Computed values

Formula	Symmetry	Method	Remark	Energy relative to the composition-weighted average of BaV₂O₆ and PbV₂O₆ in their C222 forms [meV/atom]
monoclinic BaPb₂V₆O₁₈	C2	DFT (PBEsol)	doubtful: the cell and its end members may not have kept one structure	0.035